DFT results

Compound  Case  Method  Remark  Transition level above valence band of 4H-SiC (0/-1) [eV]
carbon dangling bond (three silicon neighbors) with added fluorine near the interface between SiO2 and the (11-20) face of 4H-SiC  d = 0.9 Å into 4H-SiC from interface 2  TASK  one site in one model; a lower structure may be missing; the passivant doesn't stay bonded at the defect; the defect moves or rebonds away from this site; its depth differs with its charge; the same calculation in HSE06 missed its lab check  0.86